Computed values

Within r2SCAN meta-GGA, an O atom (of a hydroxyl; neighbours Ga at 1.86 Å (which has 4 O), Zn at 1.92 Å (4 O); H at 0.982 Å; 0.98 Å from the defect) at interstitial H (charge +1; as a hydroxyl; nearest metals Ga at 2.4 Å, Zn at 2.4 Å, In at 3.1 Å, Ga at 3.3 Å and Ga at 3.3 Å) in a-InGaZnO₄ (low density, 5.24 g/cc) (remark: not checked against measurements; a learned potential made the glass; without the cell's charged background, about 0.2 eV higher per unit of positive charge; with the core hole its sign may differ) is found to have a ΔEB(O 1s, initial state) with respect to the pristine-film O average of 0.83 eV and an initial-state oxygen 1s core-electron binding energy minus that of the same atom without the defect of 1.17 eV.